Simulation summary

With HSE06, we obtain for Sn2AgLa2(100) surface (space group No. 127) (film 15.2 angstroms in thickness) an E_vac − EF of 2.77 eV.

With WC, we obtain for a (010) film of InBi (about 8 Å thick (on the ordered crystal's own axes)) an E_vac − EF of 4.27 eV.

With BEEF-vdW, we obtain for PtHf2Ge2(010) surface (space group No. 12) (film 8.1 angstroms in thickness) an E_vac − EF of 4.63 eV.

With rVV10+SOC, we obtain for a sheet of MnS2 (manganese disulfide) (space group No. 164) (2-layer stack) an E_vac − EF of 5.90 eV.